Crystal; System; Method; Remark; Energy relative to the B1 phase [meV per formula unit]
wurtzite ZnO with 1 Be for Zn in 16 formula units; stress-free; DFT (LDA); "not checked against measurements; the wurtzite cell's phonons weren't tested"; -274.1
wurtzite CaO with 1 Be on Ca sites in a 16-formula-unit supercell; cell relaxed at zero pressure; DFT (LDA); "not checked against measurements; the wurtzite cell's phonons weren't tested"; 202.8